First-principles data

compound; space group; functional; remark; formation energy from the elements [eV atom⁻¹]
intermetallic YPt5; F-43m, #216; optPBE-vdW; -; -0.64
Fr2ZnTe2; Ibam; r2SCAN; -; -1.03
lanthanum palladium telluride (La2PdTe); R-3m, #166; HSE06; -; -1.31
Cu2GaBSe4; I-4, #82; HSE06; -; -0.43
intermetallic HfIrCuIn; F-43m, #216; HSE06; -; -0.53
NbAu3; Pmmn; AM05; doubtful: it includes the strain energy of another functional's geometry; -0.10
wurtzite-stannite copper zinc silicon selenide; -; r2SCAN; -; -0.49
PdGeS4; P2/m; r²SCAN+rVV10; -; -0.39
barium lead vanadium oxide (Ba2PbV6O18); C222, #21; r2SCAN; -; -2.66
intermetallic NbIr; Cmmm, #65; r2SCAN; -; -0.55
RuW3CN3; P-6m2, #187; r2SCAN; -; -0.02
tantalum titanium tungsten silicide (TaTiWSi6); Fmm2, #42; rSCAN; -; -0.35
intermetallic ZrCdIn2; P4/mmm, #123; r2SCAN; -; -0.33
intermetallic TiV2Ga3; Cmmm, #65; r2SCAN; -; -0.36
intermetallic V5Cu; Cmmm, #65; optB88-vdW; -; 0.08
RuNiMgGa; F-43m; r2SCAN; -; -0.26
intermetallic CoMoCu; P4/nmm, #129; TM; doubtful: the cell isn't fully relaxed; 0.19
strontium aluminum germanide (Sr2Al3Ge); Pmm2, #25; HSE06; -; -0.40
Sc3BiSe4Cl4; Cm; HSE06+D3(BJ); -; -1.77
MgGeTe2; R-3m, #166; r²SCAN-L; -; -0.44
CuAlSiSe4; I-4, #82; r2SCAN; -; -0.65
potassium rubidium yttrium iodide (K2RbYI6); R3, #146; PET-MAD-S 1.6 (machine-learned potential); -; -1.83
titanium nickel silicide (TiNiSi2); Pmn2_1, #31; optB86b-vdW; doubtful: it includes the strain energy of another functional's geometry; -0.54
intermetallic KLi2Bi; Pmmn, #59; PBEsol+D3; -; -0.53
intermetallic NbVPd8; Cmmm, #65; LDA; doubtful: it includes the strain energy of another functional's geometry; -0.17
intermetallic WCu; P6_3/mmc, #194; LDA; -; 1.16
titanium iridium arsenide (TiIrAs); P-62m, #189; HSE06; -; -0.83
intermetallic IrRh5Ni3; P31m, #157; PET-OMat-S (machine-learned potential); -; 0.04
Ga4AsSb3; Pmm2, #25; r²SCAN+D4; -; -0.25
cesium rubidium potassium hydride (CsRb2KH4); Cmmm, #65; r²SCAN+D3(BJ)-ATM+SOC; -; -0.29
CsRb3C4N4; Fmm2, #42; MACE-MPA-0 (machine-learned potential); -; -0.30
barium magnesium copper arsenide (BaMgCuAs2); I-4m2, #119; PET-OMAD-S (machine-learned potential); -; -0.69